Calculated properties

crystal; space group; case; functional; result
Zn3PdCu2; P4/mmm; -; LDA; density of states within about 0.2 eV of the Fermi level 0.300 states/eV per atom
Mg2LuZn4; I4/mmm; -; rVV10; density of states within about 0.2 eV of the Fermi level 0.340 states/eV per atom
AgNi4Zr; F-43m; -1.2% isotropic strain within the (001) plane; PBEsol; "density of states within about 0.2 eV of the Fermi level 0.675 states/eV per atom; Drude plasma energy (mean over directions) 3.557 eV; Drude plasma energy (in the basal plane) 3.589 eV; Drude plasma energy (along c) 3.491 eV; resistivity times mean free path, ρλ (mean over directions) 12.37 10⁻¹⁶ Ω m²; resistivity times mean free path, ρλ (in the basal plane) 12.17 10⁻¹⁶ Ω m²"
Hf2SiC; P63/mmc; -; HSE06; "density of states within about 0.2 eV of the Fermi level 0.255 states/eV per atom; shear modulus (Hill average) 118.0 GPa; Young's modulus (Hill average) 288.1 GPa; elastic constant C11 311.0 GPa; elastic constant C12 77.42 GPa; elastic constant C13 113.2 GPa"
ZnNiRuY2; Imm2; +1% isotropic strain within the (001) plane; r2SCAN; "density of states within about 0.2 eV of the Fermi level 0.647 states/eV per atom; energy relative to the unstrained cell 1.867 meV/atom; mean in-plane stress, positive in tension 1.422 GPa"
Al4AgMg; C2/m; +0.8% isotropic strain within the (001) plane; r2SCAN; "density of states within about 0.2 eV of the Fermi level 0.349 states/eV per atom; energy relative to the unstrained cell 0.784 meV/atom; mean in-plane stress, positive in tension 0.817 GPa"
Eu2CuZn; R3m; -; HSE06+D3(BJ); "density of states within about 0.2 eV of the Fermi level 0.640 states/eV per atom; spin polarisation near the Fermi level 32.41 %; largest spin moment on one atom 7.084 μB"
CrSnO2; P63/mmc; -0.75% biaxial strain in the (11-20) plane; HISS; "density of states within about 0.2 eV of the Fermi level 0.078 states/eV per atom; spin polarisation near the Fermi level 0.82 %; largest spin moment on one atom 2.651 μB; energy relative to the unstrained cell 0.873 meV/atom; mean in-plane stress, positive in tension -2.027 GPa"
AlPtIrMn; F-43m; -; PBEsol; "density of states within about 0.2 eV of the Fermi level 0.553 states/eV per atom; mean Fermi velocity 3.952 10⁵ m/s; spin polarisation near the Fermi level -30.06 %; largest spin moment on one atom 3.677 μB"
NiLaSb; P63/mmc; -; WC; density of states within about 0.2 eV of the Fermi level 0.501 states/eV per atom
Al2PtHf6; P-62m; -3% biaxial strain parallel to (11-20), zero out-of-plane strain; HISS; "density of states within about 0.2 eV of the Fermi level 0.493 states/eV per atom; energy relative to the unstrained cell 37.86 meV/atom; mean in-plane stress, positive in tension -10.73 GPa"
Ti2HfMoC4; P2/m; -; PBEsol; "density of states within about 0.2 eV of the Fermi level 0.361 states/eV per atom; shear modulus (Hill average) 204.2 GPa; Young's modulus (Hill average) 494.2 GPa; Poisson's ratio (Hill average) 0.210; longitudinal speed of sound in a polycrystal 8.193 km/s; transverse speed of sound in a polycrystal 4.964 km/s"
BaNd3N; Pm-3m; -; r2SCAN; "density of states within about 0.2 eV of the Fermi level 1.613 states/eV per atom; spin polarisation near the Fermi level 51.55 %; largest spin moment on one atom 3.111 μB"
ZrCu2In; Fm-3m; -; TPSS; "density of states within about 0.2 eV of the Fermi level 0.332 states/eV per atom; mean Fermi velocity 6.877 10⁵ m/s"
Al3PtZr3Si2; P-62m; -; vdW-DF3-opt1; density of states within about 0.2 eV of the Fermi level 0.848 states/eV per atom
RhTa2Si2; P4/mbm; -; r2SCAN+D3(BJ)-ATM; density of states within about 0.2 eV of the Fermi level 0.546 states/eV per atom